Formula & Functional & Result \\
\hline
ZnCdSe (Zn content 12.5%)–Zn$_{0.3125}$Cd$_{0.6875}$S$_{0.5625}$Se$_{0.1875}$Te$_{0.25}$ heterointerface, strained to Zn$_{0.25}$Cd$_{0.75}$Se (001) & HSE06 with spin–orbit coupling & conduction band offset of Zn$_{0.3125}$Cd$_{0.6875}$S$_{0.5625}$Se$_{0.1875}$Te$_{0.25}$ with respect to Zn$_{0.125}$Cd$_{0.875}$Se 0.250 eV; valence band offset of Zn$_{0.125}$Cd$_{0.875}$Se with respect to Zn$_{0.3125}$Cd$_{0.6875}$S$_{0.5625}$Se$_{0.1875}$Te$_{0.25}$ -0.160 eV; computed E$_{g}$(Zn$_{0.125}$Cd$_{0.875}$Se) 1.44 eV; computed E$_{g}$(Zn$_{0.3125}$Cd$_{0.6875}$S$_{0.5625}$Se$_{0.1875}$Te$_{0.25}$) 1.53 eV \\
InGaAs (In content 43.75%)–InP heterointerface, strained to InP (110) & HSE06 with spin–orbit coupling & conduction band offset of InP with respect to In$_{0.4375}$Ga$_{0.5625}$As 0.324 eV; valence band offset of In$_{0.4375}$Ga$_{0.5625}$As with respect to InP 0.459 eV; computed E$_{g}$(In$_{0.4375}$Ga$_{0.5625}$As) 0.601 eV; computed E$_{g}$(InP) 1.38 eV \\